When substitutional As on the Ni site 4.4 Å below the Ni-terminated δ-Ni$_{2}$Si(100) surface (axes b < a < c) is calculated with r2SCAN+rVV10 on rescaled rev-vdW-DF2 geometries (remark: the same calculation in rev-vdW-DF2 missed its lab check on pure metals; the clean slab may be magnetic), the formation energy of substitutional As on the Ni site relative to AsH$_{3}$(g) − 3/2 H$_{2}$(g) and ferromagnetic Ni(s) is 2.42 eV.
We ran optB88-vdW//rev-vdW-DF2 on CH$_{2}$CHCHCH$_{2}$ on Ir(211) (remark: the same calculation in rev-vdW-DF2 missed its lab check) and found that its surface binding energy of the adsorbate, E$_{b}$ (negative if bound) is -3.26 eV and its formation energy relative to CH$_{4}$(g) and H$_{2}$(g) is 1.45 eV.
When the transition state of the gas-phase reaction Si(CH3)3(N(CH3)2) + SiH(OSiH3)3 → Si(CH3)3(Si(OSiH3)3) + HN(CH3)2 (singlet path; second reactant: a molecular model of a hydride; surface modeled: silica) is calculated with ωB97X-D3(BJ), the modulus of the imaginary frequency ω‡ is 117 cm^-1 and the q$_{Hirshfeld}$ (first reactant fragment) is 0.39 e.
When an O atom (bonded to 2 In, 1 Ga and 1 Zn at 1.84 to 2.47 Å) in amorphous In-Ga-Zn-O (In:Ga:Zn = 2:1:1) (defect-free, quenched sample 1) is calculated with HSE06 on r2SCAN geometries (remark: such values missed their lab check; a learned potential made the glass), the oxygen-17 quadrupolar coupling C_Q is 4.05 MHz.
When W(CH$_{3}$NCH$_{2}$)(ads) on Si-terminated WSi$_{2}$(112), tetragonal phase is calculated with r2SCAN+rVV10//rev-vdW-DF2 (remark: the same calculation in rev-vdW-DF2 missed its lab check), the reaction energy to form it from solid tungsten and gaseous CH$_{4}$, NH$_{3}$ and H$_{2}$ is 2.04 eV.
When an O atom (bonded to 3 In and 1 Zn at 2.02 to 2.34 Å) in amorphous InGaZnO$_{4}$ (a-InGaZnO$_{4}$) (defect-free, quenched sample 5) is calculated with HSE06 on r2SCAN geometries (remark: such values missed their lab check; a learned potential made the glass), the oxygen-17 quadrupolar coupling C_Q is 2.32 MHz.
When the aqueous oxidation of the Si-Si bond of Si(SiH3)(OH)2-SiH3 (a cluster model of silicon) by peracetic acid with HF (3 further explicit waters, etchant at 1 mol/L, its parts already together, multistep oxidation) is calculated with B3LYP-D4/C-PCM (remark: this method missed its lab check), the ΔG at 25 °C from the lower to the upper of the two points defining the ωB97M-V barrier is 65.7 kJ/mol.
When B$_{2}$H$_{6}$ adsorbed on the bare (111) facet of Ni (coverage 1.20 per nm², intact) is calculated with RPBE (remark: at best metastable, as a reacted form is lower in r2SCAN+rVV10), the shortest bond from adsorbate H to surface Ni is 1.58 Å.